Simulation summary

| Compound | System | Theory | Remark | Solute segregation energy, referenced to a substitutional site in bulk Ru (negative values favour segregation) [eV] |
|---|---|---|---|---|
| Zr at the (11$\bar{2}$3)[1$\bar{1}$00] symmetric tilt grain boundary of hcp Ru | substitutional at the most open Ru site, one solute per 0.83 nm² | r2SCAN meta-GGA | this method missed its lab check | -1.60 |